Computed values

When the (11-20) face of MoZnInF6 (molybdenum zinc indium fluoride) (space group No. 149) (11.0 Å thick layer) is calculated with HSE, the surface formation energy is 0.45 J m-2.
We ran HSEsol on the (11-20) face of RaSb2O6 (space group No. 162) (8.0 Å thick layer) and found that its E_vac − E_CBM is 4.12 eV.
When Ba5Zn4Cd2 intermetallic (space group No. 38) is calculated with r²SCAN, the average distance d_avg from Cd to the 3 nearest atoms is 3.143 angstrom.
When a two-dimensional (2D) nanosheet of TiSnPt2Se8 (titanium tin platinum selenide) (space group No. 8) (3-layer stack) is calculated with HSE06+D3, the calculated E_g^dir is 1.314 eV.